Q: What does HSE06 on r2SCAN geometries give for an H atom (neighbours Ga at 1.53 Å (which has 3 O); nearest O at 2.23 and 2.66 Å) at interstitial H (charge -1; as H on metal; nearest metals Ga at 1.5 Å, Ga at 2.6 Å, Ga at 2.6 Å, Ga at 2.7 Å and Ga at 3.4 Å) in amorphous Ga2O3 (remark: such values missed their lab check, which had only other elements; a learned potential made the glass; usually not the lowest form at this charge)?
A: The ²H quadrupole coupling C_Q (eQV_zz/h) is 0.085 MHz and the asymmetry parameter of the nuclear quadrupole interaction is 0.02.

Q: What does r2SCAN+rVV10 give for the band of the antisymmetric deformation of CH3 bonded to N (mixed with the umbrella of CH3 bonded to N; the highest in wavenumber of 3 such; one mode per cell) at the reacting site after the step SiMe3(NMe2) → SiMe3* + NMe2* on p(2×2)-O on Ru(0001) at a quarter monolayer in hcp hollows (cell area 1.0 nm²) (remark: not checked against measurements; the product may have lower forms)?
A: The out-of-plane IR intensity per cell is 0.1 km/mol.

Task: estimate the LAK on r2SCAN geometries result for an O atom (bonded to 4 In; 3.14 Å from the defect) at an O vacancy holding two H (charge +2; as one H on metal and a hydroxyl; the missing O was bonded to 1 In and 2 Zn; nearest metals Zn at 1.9 Å, Zn at 2.0 Å, In at 2.1 Å, In at 3.3 Å and Ga at 3.4 Å) in amorphous mixed oxide of indium, gallium and zinc in the atomic proportions 3:1:2 (remark: such values missed their lab check; a learned potential made the glass).
Answer: C_Q(¹⁷O) 2.42 MHz

Task: estimate the RPBE on rescaled r2SCAN geometries result for a free-standing 0.86 nm diameter [110] nanowire of Nb3Al (Pm-3n) (24 atoms per repeat, as Al6Nb18) (remark: not checked against measurements).
Answer: energy per atom relative to the bulk crystal at 0 K 1.049 eV/atom and effective surface energy γ_eff at 0 K (excess energy per nominal area) 2.01 J m-2

Q: What does ωB97M-V//ωB97X-D3(BJ) give for the homogeneous gas reaction in which HfI4 and In(CH3)3 swap ligands to yield Hf(CH3)I3 and In(CH3)2I (remark: not checked against measurements)?
A: The 298 K enthalpy of the transition structure for elementary step 1 of 2 on the singlet PES relative to infinitely separated reactants is -20.2 kJ/mol.

Q: What does DFT-r2SCAN give for substitutional Se on the Ge site at the 90° Shockley partial dislocation in germanium (Ge) (Fd-3m, no. 227) (Burgers vector 1/6⟨112⟩, line along ⟨110⟩, glide plane (111), core structure: glide set, with the double-period reconstruction, one defect per 16.1 Å of line)?
A: The nearest-neighbor distance of Se at the dislocation core, charge state 0 is 2.51 angstrom, the q_Löwdin(Se) at the dislocation core, defect charge q = 0 is 0.00 e, the lowest-energy site to core center distance (q = 0) is 0.8 angstrom and the excess Voronoi cell volume in the defect-free core at its preferred segregation site (charge state 0) is 1.5 %.

Q: What does HSE06-D3(BJ)//r2SCAN+rVV10 give for the etch step (*NH)2(*O)Si(OH) + H2O(g) → (*NH)(*O)Si(OH)2 + *NH2 (H2O breaking the Si-N back bond, with a neighbouring group of the surface as the proton's relay) on a-Si2N2O (1.7 NH2 nm⁻², 3.4 OH nm⁻², 3.4 NH nm⁻²) (Si site with initial bond lengths Si-O 1.62, 1.66 Å and Si-N 1.70, 1.73 Å, breaking the 1.73 Å bond, 1.18 nm² cell) (remark: one patch of a glass that a learned potential made; one site of one small amorphous model; the surface is metastable, as it has a lower form)?
A: The theoretical thin-slab energy gap before the reaction step, taking surface states into account is 5.19 eV, the highest occupied level of the slab relative to the vacuum level before reaction is -6.25 eV and the lowest unoccupied level of the slab relative to the vacuum level before reaction is -1.06 eV.

Q: What does optB88-vdW on rev-vdW-DF2 geometries give for an ordered monolayer of the phosphonic acid C11H23O3P (R-PO(OH)2 → RPO3H* + ½ H2, R = undec-10-enyl) on bare (111)-oriented platinum surface (3.75 molecules/nm², 1 per cell) (remark: this kind of calculation missed its lab check; such changes were mostly too negative; noisy by about 0.05 eV)?
A: The work function shift relative to the uncoated surface is -1.58 eV.

Q: What does RPBE//rev-vdW-DF2 give for the H-transfer step from adsorbed CH2CHCH(CH2)O to the Ir(100) surface, CH2CHCH(CH2)O* → CH2CCH(CH2)O* + H* (remark: not checked against measurements)?
A: The reaction energy with each species adsorbed separately is -0.09 eV.

Q: What does HSE06 ΔSCF on r2SCAN geometries give for the O atom (of those within 4 Å) whose 1s level changes most at an O vacancy holding one H (charge +1) in amorphous In-Zn oxide (In:Zn = 1:1) (remark: not checked against measurements; a learned potential made the glass; some sites aren't minima in HSE06; some sites include a lasting rearrangement of the glass)?
A: The 1σ scatter in ΔEB(O 1s) over 21 sites is 0.23 eV.

Task: estimate the r2SCAN ΔSCF on r2SCAN+rVV10 geometries result for an N atom (bonded to 2 C, and to Al of the surface) of intact adsorbed pyridine on bare amorphous Al2O3 (coverage 0.90 per nm²) (remark: not checked against measurements; one small patch, and a learned potential made the glass; a bond of the surface opens).
Answer: initial-state part of the N 1s shift (relative to N bonded to 2 C in gaseous pyridine) 3.36 eV

Q: What does CCSD(T) with measured sublimation enthalpies and rev-vdW-DF2's formation energy of the solid give for the reaction TiF4(g) + 37/12 SiH3CH3(g) → TiSi2(s) + 1/3 SiF3CH3(g) + 3/4 SiF4(g) + 13/4 H2(g) + 11/4 CH4(g)?
A: The reaction enthalpy at 298 K is -3.28 eV.